DFT results

According to MACE-MPA-0 (machine-learned potential), Ag₂SbS₃ [No. 44] has a formation energy of -0.13 eV/atom.
According to EAM (force field), ZrTiPd [No. 129] (+0.8% biaxial strain in the (001) plane) (remark: doubtful: it relaxed to a cell whose proportions differ from the given one's by over 8%) has a lowest optical phonon at the zone centre (negative if imaginary) of 88.07 cm⁻¹.
According to HSE, RbErTe₂ [No. 166] (on the lattice of KErTe2) has a net magnetic moment of 0.75 μB/atom.
According to SevenNet-l3i5 (machine-learned potential), Li₃Ga [No. 225] has a volume of 16.0 Å³/atom.
According to r²SCAN, Ni₂AuAg [No. 225] (on the lattice of Ni2AuSn) has a net magnetic moment of 0.21 μB/atom.
At the GGA-PBEsol level, Li₂InGaSe₄ [No. 82] (at 3 GPa) shows a lowest optical phonon at the zone centre (negative if imaginary) of 53.36 cm⁻¹, a mean electronic relative permittivity of 6.170, a long-wavelength refractive index (mean over directions) of 2.484 and a birefringence (extraordinary less ordinary index) of 0.070.
At the r²SCAN level, Li3LaBi2 [P-3m1] shows a formation energy of -0.89 eV/atom.
At the GGA-PBEsol level, Ba₂Pd [No. 139] shows a volume of 37.3 Å³/atom.